Simulation summary

LAK on r2SCAN geometries predicts that an O atom (bonded to 4 In at 2.12 to 2.50 Å) in amorphous In-Ga-Zn-O (In:Ga:Zn = 3:2:1) (quenched, defect-free, sample ID 6) (remark: such values missed their lab check; a learned potential made the glass) has a ¹⁷O C_Q of 3.65 MHz.

r2SCAN+rVV10 gives an Ir adatom on Pt(111) (remark: this method missed its lab check on metal adatoms; the program warned about an electronic state) an adatom adsorption energy E_ads (gas-phase atom as zero, negative if bound) of -5.038 eV.

r2SCAN+rVV10 predicts that a zero-bias MIM junction of FE HfO2(001) (Pca2_1) with Mo(110) on both sides (8 cation planes thick, bcc Mo strained to fit the film, abrupt single-domain model, polarization counted from cubic fluorite, with 1 O removed for each outermost cation at its top interface, polarized away from the top interface, planes counted from the interface that the polarization points away from) (remark: not checked against measurements) has a plane-resolved DOS at E = EF in cation plane no. 1 of 0.28 per eV per cation, a plane-resolved DOS at E = EF in cation plane no. 2 of 0.012 per eV per cation, a plane-resolved DOS at E = EF in cation plane no. 3 of 0.0010 per eV per cation, a plane-resolved DOS at E = EF in cation plane no. 4 of 7.6e-05 per eV per cation, a plane-resolved DOS at E = EF in cation plane no. 5 of 5.1e-05 per eV per cation and a plane-resolved DOS at E = EF in cation plane no. 6 of 0.00062 per eV per cation.

PBE0-D3(BJ) on r2SCAN+rVV10 geometries gives the reaction Zn-O + H2 → Zn-H + H-O of one molecule with one Zn-O bond in InGaZnO4 with an amorphous structure (single representative site, bond length 1.99 Å, nearest neighbors 4 O for the attacked Zn and 3 Zn and 1 In for the leaving O, whose other bonds lie at 107°, 108° and 126° to the breaking bond) (remark: a learned potential made the glass; reducing the cations instead may be far more favourable) a theoretical supercell bandgap at the Γ point in the transition state of 3.08 eV and a theoretical Γ-point band gap of the product supercell of 2.78 eV.

r2SCAN on rescaled RPBE geometries gives the F–vacancy complex in hexagonal Co in P63/mmc (ferromagnetic state, 9-fold Co-coordinated F, including the cost of creating the vacancy, HF as F source and H2 as by-product) (remark: not checked against measurements; this functional tends to overestimate metals' moments) a dissolution energy neglecting zero-point vibrations of 2.86 eV and an energy of solution E_sol corrected for zero-point vibrations using RPBE frequencies of 2.77 eV.

r2SCAN on HSE06 geometries predicts that Ca on Al's site next to a vacancy of O in alpha-Al2O3 in R-3c (charge 0, spin 1/2, about C1 symmetry, nucleus: Al with 5 O at 1.80 to 1.97 Å, 2.91 Å from the atom with the most spin) (remark: the isotropic part lacks core polarization) has an isotropic hyperfine parameter a for ²⁷Al of 83.6 MHz and an axial part b of the aluminum-27 hyperfine interaction (A∥ = A_iso + 2b) of 10.4 MHz.

r2SCAN+rVV10 on r2SCAN geometries predicts that the recoil ejection of HfCl from the surface of rearranged form of bare monoclinic HfO2(001), then modified (O replaced by 2 Cl: 2.8 per nm²) (kick along the outward normal to the group HfCl as a whole with ligands that it shared with its neighbours, which has 4 Hf-O, 1 Hf-Cl and 1 Cl-Hf bonds to the surface and whose Hf lies 3.39 Å below the highest atom, 1.06 nm² cell at 0 K) (remark: not checked against measurements) has a single-point removal energy of neutral HfCl with no geometry optimization of 21.45 eV.

r2SCAN gives a Si dangling bond (backed by one Ge, one O and one Si) near the interface of HfO2/SiO2 on Si0.75Ge0.25(001) strained to Si (0.6 Å into the Si0.75Ge0.25 from interface 1, the upper (001) face of Si0.75Ge0.25 against SiO2, total charge 0, reaction: Si-H + H2S → Si-SH + H2) (remark: one path at one site in one model; an end point may not be fully relaxed; the products have a lower arrangement; not checked against measurements) a reverse reaction barrier of 2.22 eV.

TASK on r2SCAN geometries predicts that 4H-SiC (P63mc) with a substitutional Pb concentration of 1.3×10²¹/cm³ (2.78% of C lattice sites) (neutral impurity under periodic boundary conditions, hexagonal-layer site surrounded by 4 Si, site-symmetry group 3m, cell held at the undoped r2SCAN lattice, without spin-orbit coupling) (remark: not checked against measurements; another form is close in energy, and other methods may prefer it) has a theoretical mean energy of the third-lowest impurity band in the gap (above the valence band edge) of 1.57 eV, a theoretical bottom of the third-lowest impurity band in the gap (above the valence band edge) of 1.17 eV, a theoretical top of the third-lowest impurity band in the gap (above the valence band edge) of 1.89 eV, a filling of the third-lowest impurity band in the gap of 100 %, a share on Pb of the third-lowest impurity band in the gap of 33 % and a share on Pb's neighbors of the third-lowest impurity band in the gap of 21 %.

HSE06 predicts that La_Mo in free-standing monolayer 2H-MoSe2 (remark: such sites, shapes and spins missed their lab check) has a minimum La–Se distance for defect charge +1 of 2.83 Å, a QB(La) at q = +1 of 1.60 e, a minimum La–Se distance for defect charge 0 of 2.85 Å, a QB(La) at q = 0 of 1.58 e, a minimum La–Se distance for defect charge -1 of 2.83 Å and a QB(La) at q = -1 of 1.56 e.

r2SCAN predicts that cubic Ru in Fm-3m (under [111] uniaxial compressive stress) (remark: past the first instability in r2SCAN) has a true compressive stress at 16% compression of 94.6 GPa.

HSE06+D3(BJ)//r2SCAN+rVV10 predicts that Re_6/ML-WS2 (ML = monolayer) (lowest-energy structure found, unreacted with the surface) (remark: the same calculation in r2SCAN+rVV10 missed its lab check; rests on an intact structure that is metastable against reacting with the surface) has an E_4 + E_2 − EN (adsorbed clusters, N the total number of atoms) of 5.25 eV.